TaNbN [Cm]
functional: MACE-MPA-0 (machine-learned potential)
V/N: 13.7 Å³ per atom

intermetallic BaMg₅Ga₂ [Immm], (010) surface plane, 12.2 Å film
functional: DFT-r2SCAN
γ_surf: 0.73 J/m^2

Ge₃Si₂ [Imm2], phosphorus-on-silicon substitution (site 2 of 4), 1 in 20
functional: r²SCAN+rVV10
remark: doubtful: it includes the strain energy of another functional's geometry
ΔE_sub: 0.63 eV

intermetallic Au₃Cu₂In [Cmmm]
functional: DFT-r2SCAN
V/N: 16.2 Å³ per atom

clinopyroxene manganese metagermanate, (001) surface plane, 10.3 Å film
functional: HISS
remark: not the ground state
calculated bandgap energy: 3.24 eV

nickel boride (NiB₄) [R3̄m], phosphorus-on-boron substitution (7-fold site), 1 in 52
functional: DFT-PBEsol
density of states within about 0.4 eV of the Fermi energy: 0.181 states/eV per atom

MoCo5 [P-62m], (10-10) surface, 15.1 Å film
functional: DFT (LDA)
net magnetic moment μ: 0.70 μ_B/atom

La2TiIr3Si4 [P-4m2], neutral Ir vacancy (5-fold site), 30-atom cell, from the pure elements
functional: SOGGA
remark: doubtful: it includes the strain energy of another functional's geometry
E_f: 2.46 eV